Computed values

crystal & space group & functional & energy of mixing from Ga2Al2P3As and Ga2In2P3As in the Cmm2 structure [meV/atom] \\
\hline
Ga$_{2}$AlInP$_{3}$As & Cm & HSEsol & 5.116 \\